{"formula": "tetragonal HfThCl8", "sg": "No. 119", "xc": "r2SCAN+SOC", "remark": "doubtful: the cell and its end members may not have kept one structure", "ΔH_mix relative to ThCl4 (I41/amd) and HfCl4 (I41/amd) [meV per atom]": 19.49}